With r²SCANh, we obtain for 2H-CuAlO2 (P63/mmc) a calculated bandgap of 3.17 eV.

Calculations on PbSnO3 (P4mm) with rev-vdW-DF2 yield a conduction-band effective mass of 0.26 mₑ.

Calculations on ordered Hf0.5Zr0.5O2 (C2/m) with DFT (r2SCAN) yield an average volume per atom of 14.1 A^3/atom.

With MACE-MPA-0 (machine-learned potential), we obtain for YScO3 (P3m1) (remark: doubtful: the cell is unstable against strain in DFT) an elastic stiffness constant C11 of 230.0 GPa, an elastic stiffness constant C12 of 131.8 GPa, an elastic stiffness constant C13 of 93.52 GPa, an elastic stiffness constant C33 of 160.8 GPa and an elastic stiffness constant C44 of 76.29 GPa.

Calculations on Na2TiWO6 (R3) with DFT (PBE) yield a crystallographic density Dx of 5.327 g/cm³, a mean nearest-neighbor separation of 1.975 Å, an a-axis length of 5.455 Å, a c of 13.56 Å and an avg. NN distance at the Na site (6 neighbors) of 2.507 Å.

Calculations on ThB12 (Fm-3m) (at 5 GPa) with r²SCAN+rVV10 yield a near-Fermi-level density of states (DOS, window half-width ≈ 0.4 eV) of 0.120 states/eV per atom.

With AM05, we obtain for PtSi (P213) a near-Fermi-level density of states (DOS, window half-width ≈ 0.2 eV) of 0.229 states/eV per atom.

Calculations on Ba2BiTaO6 (Amm2) with DFT (PBEsol) (remark: doubtful) yield a harmonic mean of the directional hole effective masses of 0.273 mₑ.

With DFT (LDA), we obtain for ordered AgGa0.5Al0.5S2 (Aem2) a calculated bandgap of 0.24 eV.

With DFT (LDA), we obtain for NbS2 (P-3m1) an average volume per atom of 17.8 A^3/atom.

Calculations on Ti4MoN5 (R-3m) (+2% biaxial strain in the (0001) plane, other dimensions held) with DFT (PBE) (remark: doubtful) yield a near-Fermi-level density of states (DOS, window half-width ≈ 0.2 eV) of 0.476 states/eV per atom and a strain-induced change in total energy of 15.04 meV/atom.

With DFT (PBE), we obtain for InGa2Al3N6 (Cm) (+6.75% shear strain between [010] and [100]) a mean nearest-neighbor separation of 1.935 Å, a shortest In–X distance (X in the first shell) of 2.099 Å and a longest In bond length in the first coordination shell of 2.153 Å.